* Ag1 Ir1 Ni6 (space group #69): BEEF-vdW DOS near EF (about ±0.4 eV) 1.432 states/eV per atom, degree of spin polarisation around EF -48.67 %, maximum local spin moment 0.697 Bohr magnetons
* Ni2 Sb1 Sn1 (space group #59), arsenic replacing antimony, 1 out of 8: r²SCAN DOS near EF (about ±0.4 eV) 0.474 states/eV per atom
* Mg14 Sn1 Y1 (space group #38): HSE03 DOS near EF (about ±0.4 eV) 0.424 states/eV per atom
* B1 Ca1 Ge2 Ru2 (space group #123), iron replacing ruthenium, 1 out of 8: r²SCAN DOS near EF (about ±0.4 eV) 0.363 states/eV per atom
* Ag2Se2S (space group C2/m): SG4 DOS near EF (about ±0.4 eV) 0.377 states/eV per atom
* Au3 Cu5 Sn8 (space group #164): HISS DOS near EF (about ±0.4 eV) 0.277 states/eV per atom
* Ga1 Ir3 Y2 (space group #194), silicon replacing gallium, 1 out of 6: PBEsol DOS near EF (about ±0.4 eV) 0.581 states/eV per atom
* Mo2 Se8 Ti1 W1 (space group #8): vdW-DF3-opt1 DOS near EF (about ±0.4 eV) 0.370 states/eV per atom